According to DFT-HSE06, an O vacancy decorated with 2 H near the interface of amorphous SiO<sub>2</sub> on amorphous InGaZnO<sub>4</sub> (model no. 2) (in the amorphous SiO<sub>2</sub>, 0.5 Å away from interface 2) (remark: one site in one model; includes a wider rearrangement of the stack; the passivant doesn't stay bonded at the defect; not checked against measurements) has a passivation energy gain relative to 2 free H atoms (positive = bound), for the Fermi level at E<sub>V</sub> in a-InGaZnO<sub>4</sub> of 9.96 eV and an energy released on binding 2 free H atoms, for E<sub>F</sub> at mid-gap of amorphous InGaZnO<sub>4</sub> of 7.34 eV.